Calculated properties

We ran PBEsol ΔSCF on r²SCAN+rVV10 geometries on a surface Ir atom (bonded to 9 Ir, and to C of the adsorbate; 0.1 Å above the adsorbate-free surface's top heavy atom) beside intact adsorbed acetylacetone (enol) on adsorbate-free Ir (111) facet (adsorbate coverage of 0.98 per nm²) (remark: its lab check passed, but had no case like this) and found that its core-level Ir 4f7/2 binding energy (from the Fermi level, calibrated to one measured line) is 60.40 eV and its core-level Ir 4f7/2 binding-energy shift (relative to the substrate's own line) is -0.41 eV.